Task: estimate the r2SCAN+rVV10//rev-vdW-DF2 result for CH3CH(CH3)OH(ad) → CH3CH(CH3)O(ad) + H(ad) on Cp/Ir(111) (Cp precoverage 1.9 × 10¹⁴ cm⁻²) (1.61 nm² cell) (remark: the same calculation in rev-vdW-DF2 missed its lab check on clean surfaces' barriers; the layer has a lower arrangement that the search missed).
Answer: activation barrier from the adsorbed reactant 0.64 eV

Task: estimate the rev-vdW-DF2 result for the reaction Ru(CH3C(CH2)CHC(CH2)CH2)(dmpd)* → Ru(dmpd)* + CH3C(CH2)CHC(CH2)CH2* on Ru(10-15) (dmpd: 2,4-dimethylpentadienyl) (remark: this method missed its lab check; only an estimate, as no saddle converged).
Answer: activation barrier from the adsorbed reactant 0.68 eV